Simulation summary

According to LAK ΔSCF on r2SCAN geometries, a Zn atom (neighbours O at 1.84, 1.87 and 1.96 Å; nearest metal Ga at 3.05 Å; 2.42 Å from the defect) at an O vacancy (charge +2; the missing O was bonded to 2 In and 1 Zn; nearest metals In at 1.9 Å, In at 2.3 Å, Zn at 2.4 Å, Ga at 3.4 Å and Ga at 3.5 Å) in amorphous InGaZnO4 (a-InGaZnO4) (remark: not checked against measurements; a learned potential made the glass; includes a lasting rearrangement of the glass; without the cell's charged background, about 0.2 eV higher per unit of positive charge) has a zinc 2p core-level binding energy minus its mean value in the film without defects of 0.80 eV.